With r2SCAN+rVV10, we obtain for monoclinic GeIrSe (space group P2₁/c, no. 14) an average volume per atom of 17.8 Å³/atom.
With r2SCAN+rVV10, we obtain for cubic LaReN₃ (space group Pm3̄m, no. 221) a formation energy from the elements of -1.01 eV atom⁻¹.
Calculations on orthorhombic Na₅I₃Br₂ (space group Immm, no. 71) with r2SCAN+rVV10 yield a total magnetic moment per atom of 0.00 μB/atom.
Calculations on tetragonal PbAc₂Th₂O₆ (space group I4/mmm, no. 139) with PBEsol yield a formation energy from the elements of -3.28 eV atom⁻¹.